Calculated properties

[hybrid DFT (HSE06)] MgYAu4Al2 (R-3m, No. 166): density of states within about 0.4 eV of the Fermi energy = 0.296 states/eV per atom
[BEEF-vdW] ordered Ta0.5Nb0.5WCo6 (P3m1, No. 156): density of states within about 0.4 eV of the Fermi energy = 0.925 states/eV per atom
[BEEF-vdW] CoSi (C2/m): density of states within about 0.4 eV of the Fermi energy = 0.594 states/eV per atom
[hybrid DFT (HSE06)] YRhGa (Pnma, No. 62): density of states within about 0.4 eV of the Fermi energy = 0.480 states/eV per atom
[r2SCAN+D3(BJ)-ATM] Hf9Zr3N5F (P1, No. 1), dopants far apart: density of states within about 0.4 eV of the Fermi energy = 0.523 states/eV per atom
[rVV10] ordered Hf0.5Zr0.5Se0.5Te1.5 (Cm, No. 8), Sb substitutional on Te (site 2 of 3), 1 of 18 replaced: density of states within about 0.4 eV of the Fermi energy = 0.269 states/eV per atom
[GFN1-xTB (tight binding)] TiS (P-6m2): density of states within about 0.4 eV of the Fermi energy = 2.472 states/eV per atom
[DFT-LDA] YNiB4 (I4/mmm), Al substituting for B (3-fold site), 1 in 16: density of states within about 0.4 eV of the Fermi energy = 0.270 states/eV per atom